Computed values

Task: estimate the r²SCAN+rVV10 result for AuAg2TlTe2 [C2/m].
Answer: theoretical direct band gap 0.53 eV

Task: estimate the r²SCAN+rVV10 result for HfZn2S4 [P-3m1].
Answer: mass density 4.87 g/cm3 and cohesive energy (E_coh) 4.40 eV per atom

Q: What does DFT (r2SCAN) give for Sc2Ba2O5 [Ima2]?
A: The mass density is 5.03 g/cm3, the energy relative to the most stable decomposition products is 33 meV/atom and the cohesive energy (E_coh) is 6.33 eV per atom.

Q: What does DFT (PBE) give for a (100)-oriented surface of CoV [P4/mmm] (spin-paired calculation)?
A: The surface formation energy is 2.8 J m⁻².

Q: What does vdW-DF-cx give for thorium triselenide [P21/m]?
A: The theoretical direct band gap is 1.03 eV.

Task: estimate the VASP (PBEsol with hybrid band edges) result for CuAlO2, doped with 10^16.6 cm⁻³ Mg, grown at 700 °C with anion share 1 and copper share 1.
Answer: log10(compensating charge concentration [cm^-3]) 16.12, solid solubility as log10(atoms/cm³) 19.50 and supersaturation expressed as a chemical potential difference -0.643 eV

Task: estimate the r²SCAN+rVV10 result for a (11-20)-oriented surface of hexagonal β-copper(I) thiocyanate.
Answer: surface formation energy 0.2 J m⁻²

Q: What does DFT (r2SCAN) give for NiLu2BaO5 [P4/mbm]?
A: The E_form is -3.0 eV per atom.

Q: What does hybrid DFT (HSE06) give for IrMg2H7 [Fm-3m]?
A: The theoretical VBM–CBM gap is 3.0 eV.

Task: estimate the DFT (PBE) result for H2N–Si(O)–O–Si–F dimers at +0.5% strain.
Answer: strain and crowding energy E_strain+crowding 0.27 eV per dimer and ionisation potential 4.83 eV

Q: What does DFT (r2SCAN) give for YTlO3 [R-3]?
A: The mass density is 7.81 g/cm3, the energy relative to the most stable decomposition products is 52 meV/atom and the cohesive energy (E_coh) is 5.20 eV per atom.

Task: estimate the DFT (r2SCAN) result for a (110)-oriented surface of ZnPtCaSi2 [I4mm].
Answer: surface formation energy 1.0 J m⁻²